formula & system & method & Si-Ge Wiberg bond order (bond to the leaving group) & intrinsic atomic orbital charge on the central Si [e] & intrinsic atomic orbital charge on the leaving Ge [e] & Si-O Wiberg bond order (forming bond) \\
\hline
first transition state in the aqueous oxidation of the Si-Ge bond of SiH3-GeH3 (a cluster model of SiGe) by H2O2 with HF & 3 further explicit waters, etchant at 1 mol/L, its parts already together, multistep oxidation; at this point: Si-O forms and 4 H transfers & ωB97M-V/SMD//B3LYP-D4 & 0.79 & 0.66 & 0.03 & 0.34 \\